## wolframite-type ScTaO4 [P2/c], W on Ta's site
DD-RSH-CAM results
zero phonon line (hole capture at charge 0): 4.44 eV
relaxation energy (hole capture at charge 0): 1.17 eV
mean phonon energy (hole capture at charge 0): 88 meV
lower bound on the Huang Rhys factor (hole capture at charge 0): 13.3
classical barrier to nonradiative capture (hole capture at charge 0): 2.27 eV
emission peak if radiative (hole capture at charge 0): 3.26 eV

## Y0.875La0.125VO4 [I41/amd, no. 141], random alloy
r²SCAN results
energy of formation: -3.29 eV per atom

## yttrium scandate (YScO3) [R-3, no. 148], (10-11) facet, outermost layer O, subsurface Sc, from the bulk band edges
r²SCAN results
electron affinity: 0.99 eV

## Pb0.095Ba0.905TiO3 [P4mm, no. 99], random alloy
r²SCAN results
remark: The cell didn't keep the structure that is given, since the atoms of one kind of site moved 0.10 Å together, so its values are those of a distorted form
energy of formation: -3.32 eV per atom

## C7H9CuMo3N5O10 [P21/m, no. 11]
r2SCAN+rVV10 results
layer net moment: 0.00 μB per formula unit
layer thickness between outermost nuclei: 15.49 Å
layer spacing in the crystal: 11.35 Å
shortest contact between layers: 2.20 Å

## Sr0.511Pb0.489Se [Fm-3m, no. 225], random alloy
r2SCAN+rVV10 results
mean nearest neighbour distances (Pb–Se): 3.10 Å
mean nearest neighbour distances (Sr–Se): 3.10 Å

## β-silicon nitride [P63/m, no. 176], Cr_i migration, +2 charge state, unpaired electrons: 4
r²SCAN results
migration barrier (along [0 0 1]): 0.34 eV

## LaY3O6 [C2], Mg on Y's site, site 4c at 0.24 0.28 0.74
r2SCAN with HSE06 band edges results
transition level above valence band (0/-1): 1.12 eV
transition level below conduction band (0/-1): 4.07 eV